First-principles data

Task: estimate the r2SCAN+rVV10//rev-vdW-DF2 result for the reaction Hf(MeCp)(NH2)* → Hf(MeCp)(NH)* + H* on Hf/N-terminated HfN(100) (remark: the same calculation in rev-vdW-DF2 missed its lab check; the program warned about an electronic state; the barrier may be too low, as DFT didn't follow the whole path).
Answer: energy barrier for the surface reaction from the adsorbed initial state 0.74 eV